DFT results

r2SCAN on r2SCAN+rVV10 geometries run on amorphous Al₂O₃ surface at a coverage of 7.2 F atoms per nm², surface Al atom (bonded to F and 4 O, and to N of the adsorbate; 1.6 Å below the adsorbate-free surface's top heavy atom) beside intact adsorbed trisilylamine, surface coverage 0.90 nm⁻² (remark: one small patch, and a learned potential made the glass; the surface is metastable, as it has a lower form) finished: Bader charge of Al (ground state) = 2.51 e, Bader charge of Al (with the core hole, counting its charge) = 2.92 e